Computed values

crystal	symmetry	case	method	lowest optical phonon frequency at Γ (imaginary shown as negative) [1/cm]
B19 TiPd	Pmma	+1.2% biaxial strain in the (100) plane	BEEF-vdW	68.00
Ru3Zn	P-6m2	(10-10) biaxial strain, ε = +1%	DFT (r2SCAN)	91.13
AsGaIn3P3	Amm2	-	DFT (PBEsol)	50.71
SrAu2Ga	R-3m	-	hybrid DFT (HSE06)	61.47
Co4HfIr	F-43m	-	DFT (r2SCAN)	113.2
ordered W0.75Mo0.25Se2	P-6m2	(0001) biaxial strain, ε = -2.4%	rVV10	14.91
Se5SnSr4	R-3m	-	PBEsol0	33.58
As2La3Sb	P-3m1	-	DFT (r2SCAN)	74.69